Within r2SCAN+rVV10, Sb substituting for Ge in ZnGeN2 (space group P3m1) (1 in 9) is found to have a ΔE<sub>sub</sub> of 2.43 eV.